DFT results

GGA-PBE run on Sn₂CuAu (space group P6̄m2, #187), +1.6% (0001) biaxial strain finished: density of states within about 0.2 eV of the Fermi energy = 0.365 states/eV per atom, E(ε) − E(0) = 4.005 meV per atom, ⟨σ∥⟩ (tension positive) = 1.992 GPa